Calculated properties

crystal  space group  case  theory  remark  result
H interstitial in amorphous In-Ga-Zn-O (In:Ga:Zn = 5:1:6)  -  -  DD-PBE0  a learned potential made the glass; not checked against measurements; some of its traps are shallow in r2SCAN, and may ionise in a larger cell  standard deviation of the (+1/-1) charge transition level over sites 0.21 eV; σ[ε(+1/-1)] over sites, any downhill hops included for each charge state 0.19 eV
H_fcc/Ru(0001) at θ_H = 1  -  O atom (bonded to 3 Ru of the surface) of adsorbed atomic O, coverage 0.99 × 10¹⁴ cm⁻²  r²SCAN+rVV10  at best metastable, as a reacted form is lower; a bond of the surface opens  closest O–Ru contact distance to the surface 1.98 Å; d_max(O–Ru) to the surface 1.99 Å; height h above the top non-H atom of the adsorbate-free slab 1.2 Å
F-43m InAs containing 2.8×10²⁰ cm⁻³ of Si_In defects (1.56% of In sites)  -  periodically repeated neutral impurity, at the pure host's r2SCAN+rVV10 lattice constants, SOC not included  r2SCAN meta-GGA  the same calculation in HSE06 missed its lab check; the Fermi level is uncertain; the sampled k-points may miss some valleys  E_F relative to the VB edge 1.287 eV; increase in the optical gap ΔE_g,opt 1.249 eV
W  -  B diffusing interstitially, path: the lowest for long-range travel  DFT (PBEsol)  this method missed its lab check  migration barrier at a hydrostatic volumetric strain of -1.5% 1.657 eV; migration barrier at a hydrostatic volumetric strain of +1.5% 1.607 eV; diffusion barrier with -2% equibiaxial strain applied in the (110) plane (most favourable orientation) 1.505 eV; diffusion barrier with +2% equibiaxial strain applied in the (110) plane (most favourable orientation) 1.622 eV; migration energy at -1% strain under uniaxial stress along [100], most favorable orientation 1.544 eV; migration energy at +1% strain under uniaxial stress along [100], most favorable orientation 1.700 eV
second transition state in the aqueous cleavage of the Si-Si bond of Si(OH)3-SiH3 (a cluster model of silicon) by HF2⁻  -  6 further explicit waters, etchant at 1 mol/L, associative path; at this point: Si-Si breaks and 2 H transfers  B3LYP-D4/C-PCM  -  Si(central)–Si(leaving) bond length 3.216 Å; unsigned wavenumber of the imaginary mode 143 1/cm
amorphous In-Ga oxide (In:Ga = 3:1)  -  In atom (bonded to 5 O at 2.14 to 2.18 Å), defect-free, quenched sample 1  r2SCAN meta-GGA  such values missed their lab check, which had only other elements; a learned potential made the glass  ¹¹⁵In nuclear quadrupole coupling constant (C_Q) 227 MHz; electric-field-gradient (EFG) asymmetry η 0.50
adlayer of atomic Si on Si/Ti-terminated C54-TiSi2(131) (axes a < b < c)  -  cell cross-section 1.11 nm^2  r²SCAN+rVV10//rev-vdW-DF2  not checked against measurements; the surface itself rearranges; at best metastable in rev-vdW-DF2  E_f per adsorbate at 18.1 nm⁻² (average, referenced to SiH4(g) and H2(g)) 0.02 eV
gaseous SnMe3Ph  -  name: trimethyl(phenyl)tin  ωB97M-V without VV10//ωB97X-D3(BJ)  -  μ_tot 0.23 D
non-crystalline In–Ga–Zn oxide with [In]:[Ga]:[Zn] = 2:1:1  -  O atom (bonded to 1 In, 1 Ga and 1 Zn at 1.80 to 2.10 Å), pristine, quenched model 1  r²SCAN with semicore states  such values missed their lab check; a learned potential made the glass  ¹⁷O quadrupolar coupling constant C_Q 4.45 MHz
bcc Fe  Im-3m  substitutional Mn impurity  RPBE  -  on-site magnetic moment of the solute -2.3 μ_B; difference in total spin moment between the defective and perfect supercells, M(defect) − M(perfect) -2.2 μ_B
Mg on Ga's site with added H near the interface of amorphous HfO2 on amorphous InGa3Zn2O8  -  2.9 Å into the amorphous InGa3Zn2O8 from interface 1  HISS  one site in one model; not checked against measurements  E_b(H) at constant q = 0 (vs. free H atom, E_b > 0 means bound) 5.07 eV; energy required to remove the H atom to a free atom, with the Fermi level at the VBM of amorphous InGa3Zn2O8 6.45 eV; energy released on binding a free H atom, with the Fermi level at mid-gap of amorphous InGa3Zn2O8 4.87 eV; energy released on binding a free H atom, with the Fermi level at the conduction-band minimum of amorphous InGa3Zn2O8 3.25 eV
hydroxylated monoclinic ZrO2(-111), with 4.5 bridging OH per nm²  -  reaction Hf(NMe2)4 → Hf(NMe2)3* + NMe2* (Hf(NMe2)4 = tetrakis(dimethylamido)hafnium), 1.33 nm² cell  rev-vdW-DF2//r²SCAN+rVV10  r2SCAN+rVV10 missed its lab check on barriers; includes a rearrangement of the surface  barrier height measured from the adsorbed state 1.18 eV
Br⁻ formation from gas-phase TiBr4⁻ by neutral loss of TiBr3  -  -  ωB97M-V//ωB97X-D3(BJ)  not checked against measurements; unsure, as CCSD(T) disagrees  dissociation energy (T = 0 K) 2.89 eV
Hf0.5Zr0.5O2 (orthorhombic, (100) orientation) on SiO2 (amorphous)  -  mean line of the regular Zr atoms inside the orthorhombic Hf0.5Zr0.5O2 in a stack  r²SCAN ΔSCF on HSE06 geometries  one small model of the interface; the alloy is an ordered stand-in  difference of the Zr 3d binding energy from that of gaseous ZrF4 (the solid's counted from the valence band maximum of orthorhombic Hf0.5Zr0.5O2, and the gas's from the vacuum level) -11.14 eV
rhombohedral AlLaO3  R-3c  substitutional Mg on the Al site, global-minimum configuration found for each charge state  r2SCAN meta-GGA  rough, as the host's stress is far from linear; not checked against measurements  min eig(P_ij), elastic dipole tensor, q = -1, E_F − E_VBM = 0 (positive for expansion) 8.3 eV; intermediate principal component of the defect elastic dipole in charge state -1, Fermi energy at the valence-band maximum, positive for a defect that expands the host 9.2 eV; P_1 in the -1 charge state for E_F = E_v (elastic dipole principal values ordered P_1 ≥ P_2 ≥ P_3, positive for dilatation of the crystal) 9.2 eV
non-crystalline In–Ga–Zn oxide with [In]:[Ga]:[Zn] = 4:2:3  -  In atom (bonded to 6 O; 3.93 Å from the defect) at an O vacancy (charge +2; the missing O was bonded to 2 In, 1 Ga and 1 Zn; nearest metals Zn at 2.0 Å, In at 2.2 Å, Ga at 2.3 Å, In at 2.6 Å and Zn at 3.1 Å)  HSE06 on r²SCAN geometries  such values missed their lab check, which had only other elements; a learned potential made the glass  ¹¹⁵In nuclear quadrupole coupling constant (C_Q) -191 MHz
an extra Cu atom in organosilicate glass (SiCOH) with two methyl groups to three Si  -  charge +1, mean over cells  RPA on r²SCAN's orbitals  not checked against measurements; the glass is a bond-switching model; from 1 of 4 cells  correction to the r2SCAN migration barrier, 10 Å from the minimum-energy site 0.00 eV
polar orthorhombic (Pca21) HfO2 with La on 6.25% of the cation sites and compensating vacancies on 1.56% of the O sites  -  (001) film, -2% biaxial strain, one Hf30La2O63 SQS  r²SCAN+rVV10  -  cell volume normalized per cation site 32.89 Å^3; mean polar displacement of the anions from their fluorite sites 0.292 Å; σ_∥ (mean in-plane stress, tensile positive) -9.3 GPa
a-In-Zn-O (cation ratio In:Zn = 5:1)  -  O atom (bonded to 1 In and 2 Zn at 1.87 to 2.07 Å), pristine, quenched model 2  HSE06 on r²SCAN geometries  such values missed their lab check; a learned potential made the glass  ¹⁷O quadrupolar coupling constant C_Q 5.26 MHz
sapphire (Al2O3)  -  substitutional Zr on the Al site, charge 0, spin 1/2, about C1 symmetry, nucleus: Al with 6 O at 1.84 to 2.01 Å, 3.5 Å from the atom with the most spin  r²SCAN on HSE06 geometries  the isotropic part lacks core polarization  isotropic hyperfine parameter a for ²⁷Al 25.8 MHz; ²⁷Al anisotropic hyperfine constant b (A∥ = a + 2b) 1.44 MHz
H interstitial in amorphous InGaZnO4 (cooling rate 3 K/ps)  -  site average  HSE06 (relaxed in HSE06) + transition-state theory with r²SCAN prefactors  a learned potential made the glass; not checked against measurements  log₁₀ Γ (Γ in s⁻¹), minimum-barrier O-to-O proton hop, charge +1, T = 100 °C 5.0; log₁₀ Γ (Γ in s⁻¹), minimum-barrier O-to-O proton hop, charge +1, T = 250 °C 7.3; log₁₀ Γ (Γ in s⁻¹), minimum-barrier O-to-O proton hop, charge +1, T = 400 °C 8.4
the reaction Co(CH2CHCH2)(CO)3(g) + 6 SiH2Cl2(g) → CoSi2(s) + 4 SiHCl3(g) + CH3CHCH2(g) + 3 CO(g) + 7/2 H2(g)  -  -  RPBE//rev-vdW-DF2  this method missed its lab check, putting depositions too far uphill  reaction energy (electronic) 0.30 eV; ΔG_rxn (200 °C, each gas at 1 bar) -2.41 eV; ΔG_rxn (300 °C, each gas at 1 bar) -2.92 eV; ΔG_rxn (400 °C, each gas at 1 bar) -3.44 eV
gas-phase ligand-exchange reaction WOCl4 + SiH(CH3)3 → WH(O)Cl3 + SiCl(CH3)3  -  -  transition-state theory with Eckart tunneling on PW6B95-D3(BJ)//ωB97X-D3(BJ)  not checked against measurements  log₁₀ of the second-order rate constant (cm³ molecule⁻¹ s⁻¹) in the infinite-pressure limit at 100 °C -21.5; log₁₀ of the second-order rate constant (cm³ molecule⁻¹ s⁻¹) in the infinite-pressure limit at 200 °C -20.1; log₁₀ of the second-order rate constant (cm³ molecule⁻¹ s⁻¹) in the infinite-pressure limit at 300 °C -19.2; log₁₀ of the second-order rate constant (cm³ molecule⁻¹ s⁻¹) in the infinite-pressure limit at 400 °C -18.5
pair of neutral Sr and Ta atoms in vacuum  -  lowest electronic state found, head-on collision, vs. center-of-mass energy  scalar-relativistic MP2  not checked against measurements  r_min(E = 300 eV) 0.936 Å; r_min(E = 1000 eV) 0.692 Å
GaN (000-1) surface, 2×2, Ga adatoms, otherwise adsorbate-free  -  reaction Ga(CH3)3(g) → Ga(CH3)2* + CH3* (dissociative adsorption; Ga(CH3)2 goes to the N rest atom and CH3 to the Ga adatom) at an adatom and the nearest rest atom (bare Ga and bare N), periodic surface cell, 1.05 nm²  r²SCAN+rVV10  -  zero-point vibrational energy (ZPVE) correction to the barrier height, measured from the adsorbed state 0.00 eV; ΔZPE of the transition state relative to the separated reactants -0.01 eV; change in zero-point energy on adsorption, before reaction 0.00 eV; ΔZPE of reaction (separated reactants → product) 0.02 eV
orthorhombic TlLi2  Cmcm  at the r2SCAN equilibrium geometry, lattice constants ordered a < c < b  r2SCAN meta-GGA  -  Sharvin conductance per unit area through the (001) plane 0.605 ×10¹⁵ S/m²; Sharvin conductance per unit area through the (100) plane 0.490 ×10¹⁵ S/m²; Sharvin conductance per unit area through the (010) plane 0.399 ×10¹⁵ S/m²; Sharvin conductance per unit area through the (110) plane 0.491 ×10¹⁵ S/m²; Sharvin conductance per unit area through the (101) plane 0.549 ×10¹⁵ S/m²; Sharvin conductance per unit area through the (011) plane 0.582 ×10¹⁵ S/m²
polar orthorhombic (Pca21) ZrO2 with Mn on 9.38% of the cation sites and compensating vacancies on 4.69% of the O sites  -  fully relaxed, one Zr29Mn3O61 special quasirandom structure (SQS), single-domain, x_1 along the long axis and x_3 along P, with P referenced to fluorite  HSE06 hybrid DFT  not checked against measurements; a more distorted form of the stress-free polar phase is lower  piezoelectric coefficient e33 -0.52 C/m2; piezoelectric coefficient e31 -0.60 C/m2; piezoelectric coefficient e32 -0.97 C/m2; piezoelectric coefficient e15 0.11 C/m2; piezoelectric coefficient e24 0.74 C/m2
α-cristobalite SiO2(101) with 4.9 Q³ silanols/nm²  -  Hf atom (in C6H20Hf2N3O3; bonded to 3 O, and to 2 O of the surface) of the adsorbed product of the step Hf-O-H* + Hf(NMe2)4 → Hf-O-Hf(NMe2)3* + HNMe2 (earlier: HfCl4 binds at O-H and loses Cl as HCl, then H2O replaces the grafted group's Cl with OH, releasing HCl (three times)), coverage 0.61 × 10¹⁴ cm⁻²  r²SCAN on r²SCAN+rVV10 geometries  the product may have lower forms  ground-state Bader charge of Hf 2.60 e
Si(001)-(2×1):H surface (termination intact outside the sites involved)  -  band of the bend of SiH bonded to Cl and two Si (mixed with the wag of SiH2 bonded to two Si; the lower in wavenumber of 2 such; one mode per cell) at the reacting site before the step Cl* + H* → HCl(g) (with both atoms from the first of two neighbouring top atoms that aren't dimerised (SiH-Cl and SiH-H); each site atom also has an outer H), supercell cross-section 2.4 nm²  DFT (PBEsol)  -  harmonic frequency ω 608 1/cm
thermal ALD of Al3Ta on Al-terminated Al3Ta(110) from TaI5, then Al(C2H5)3  -  doses: 10 Pa for 2 s then 100 Pa for 10 s, with 5 s purges  a mean-field microkinetic model on optB88-vdW//rev-vdW-DF2 (worse than guessing on published processes)  this model missed its lab check; growth from the precursor alone may be false; the cycles deposit an excess of the co-reactant's metal, off the film's composition; the amount may depend on the film's assumed reach; the co-reactant alone keeps depositing its own metal  net number of Al atoms deposited per unit area per cycle at 300 °C 4700 atoms/nm²; net number of Ta atoms deposited per unit area per cycle at 300 °C 5.4 atoms/nm²; net number of Al atoms deposited per unit area per cycle at 400 °C 85000 atoms/nm²; net number of Ta atoms deposited per unit area per cycle at 400 °C 12 atoms/nm²
non-crystalline In–Ga–Zn oxide with [In]:[Ga]:[Zn] = 2:2:1  -  O atom (bonded to 1 In, 1 Ga and 1 Zn at 1.85 to 2.08 Å), pristine, quenched model 4  HSE06 on r²SCAN geometries  such values missed their lab check; a learned potential made the glass  ¹⁷O quadrupolar coupling constant C_Q 5.16 MHz
gaseous bis(ethylcyclopentadienyl)ruthenium (Ru(EtCp)2)  -  C atom (bonded to H, 2 C and Ru; the lower in binding energy of 2 such; one of 4 alike), free gas-phase molecule  r²SCAN ΔSCF on r²SCAN+rVV10 geometries  its lab check passed, but lacked some of these elements  C 1s core-electron binding energy (CEBE) relative to vacuum after calibration to a single measured line 289.76 eV; E_B(C 1s) − E_B(C 1s of C bonded to 4 H in gas-phase CH4) -1.08 eV; C 1s CLS in the initial-state approximation, relative to C bonded to 4 H in an isolated CH4 molecule 0.74 eV; final-state term of ΔBE(C 1s) vs. gas-phase CH4 (reference C bonded to 4 H) -1.82 eV